LaScGeO5 [C2/c], CB electrons | HSE06 with spin–orbit coupling | thermoelectric power (TEP) at 300 K with doping of 1e+18 per cubic centimetre: -397 uV/K | thermoelectric power (TEP) at 300 K with doping of 1e+19 per cubic centimetre: -206 uV/K | thermoelectric power (TEP) at 300 K with doping of 1e+20 per cubic centimetre: -68 uV/K
SrIn2 [P6_3/mmc], CB electrons | r²SCAN with spin–orbit coupling (remark: The undoped crystal's own electrons and holes change the coefficient by 10 μV/K or more up to 10²⁰ per cm³ at 300 K, up to 10²¹ at 600 K and up to 10²¹ at 900 K, and the second set's often at heavier doping and lower temperature too. Those values hang on the overlap, and on giving electrons and holes the same relaxation time. r2SCAN can close a real gap. HSE06 gives these bands no gap) | thermoelectric power (TEP) at 300 K with doping of 1e+18 per cubic centimetre: -21 uV/K | thermoelectric power (TEP) at 300 K with doping of 1e+19 per cubic centimetre: -21 uV/K | thermoelectric power (TEP) at 300 K with doping of 1e+20 per cubic centimetre: -24 uV/K | thermoelectric power (TEP) at 300 K with doping of 1e+21 per cubic centimetre: -35 uV/K
SrMgSi [Pnma], holes | HSE06 with spin–orbit coupling | thermoelectric power (TEP) at 300 K with doping of 1e+18 per cubic centimetre: 431 uV/K | thermoelectric power (TEP) at 300 K with doping of 1e+19 per cubic centimetre: 245 uV/K | thermoelectric power (TEP) at 300 K with doping of 1e+20 per cubic centimetre: 114 uV/K | thermoelectric power (TEP) at 300 K with doping of 1e+21 per cubic centimetre: 34 uV/K
Sn2Sb2Te4S [P-3m1], holes | r²SCAN with spin–orbit coupling (remark: The undoped crystal's own electrons and holes change the coefficient by 10 μV/K or more up to 10¹⁸ per cm³ at 300 K, up to 10¹⁹ at 600 K and up to 10²⁰ at 900 K, and the second set's often at heavier doping and lower temperature too. Those values hang on the gap, and on giving electrons and holes the same relaxation time. r2SCAN usually makes a gap too narrow. HSE06 gives these bands a gap of 0.11 eV) | thermoelectric power (TEP) at 300 K with doping of 1e+18 per cubic centimetre: 164 uV/K | thermoelectric power (TEP) at 300 K with doping of 1e+19 per cubic centimetre: 146 uV/K | thermoelectric power (TEP) at 300 K with doping of 1e+20 per cubic centimetre: 108 uV/K | thermoelectric power (TEP) at 300 K with doping of 1e+21 per cubic centimetre: 39 uV/K